Computed values

According to DFT (PBEsol), a Pb_Mg center in Ca2MgPt4Al3 in No. 115 (1 in 4) (remark: doubtful: it relaxed to a cell whose proportions differ from the given one's by over 8%) has a substitution energy E_sub of 1.4 eV.
According to HSE06 hybrid DFT, a Zr_Nb center in TiTaNbMo6 in No. 42 (1 in 4) (remark: doubtful: it includes the strain energy of another functional's geometry) has a substitution energy E_sub of 0.8 eV.
At the r2SCAN meta-GGA level, a C_N center in LaIrSiN in No. 129 (1 in 8) shows a substitution energy E_sub of 2.4 eV.
At the HSE06 hybrid DFT level, a Si_C center in TiNb3CN3 in No. 221 (1 in 4) (remark: doubtful: it includes the strain energy of another functional's geometry) shows a substitution energy E_sub of 4.4 eV.
At the rVV10 level, a Br_Te center (site 1 of 3) in WMoSeTe3 in No. 25 (1 in 12) shows a substitution energy E_sub of 0.3 eV.
At the rVV10 level, Sb substituting for Se (site 2 of 3) in Hg6SSe5 in C2 (1 in 15) (remark: doubtful) shows a substitution energy E_sub of 1.0 eV.
At the SevenNet-l3i5 (machine-learned potential) level, a F_O center in Zr3NbO in No. 166 (1 in 7) shows a substitution energy E_sub of 1.1 eV.
At the SevenNet-l3i5 (machine-learned potential) level, Ru substituting for Pt (site 1 of 3) in La2Pt4CuSi3 in C222 (1 in 12) (remark: doubtful) shows a substitution energy E_sub of 0.4 eV.
According to MACE-MPA-0 (machine-learned potential), a Cu_Pd center (site 3 of 4) in Cr2MnPd9 in No. 123 (1 in 36) has a substitution energy E_sub of 0.1 eV.
At the MACE-MPA-0 (machine-learned potential) level, a Sb_Mg center in MgCuSnS4 in No. 74 (1 in 4) shows a substitution energy E_sub of 0.9 eV.
According to DFT (PBEsol), a Cd_Ti center in cubic titanium trialuminide (1 in 8) has a substitution energy E_sub of 2.6 eV.
At the DFT (PBEsol) level, S substituting for Te (site 1 of 2) in Cd5Se3Te2 in Cm (1 in 6) shows a substitution energy E_sub of -0.6 eV.